First-principles data

formula; symmetry; case; functional; result
ordered Hf0.2Zr0.8Zn; P4/mmm, tetragonal; (101) surface plane, top layer ZrZn, then ZrZn and HfZn; r²SCAN; mean in-plane tensile surface stress 2.5 N/m
Sc4C3; I-43d, cubic; Li in an interstitial position (Li_i); HSE06; "(0/1+) CTL above the VBM 1.01 eV; (0/1+) CTL below the CBM 0.00 eV"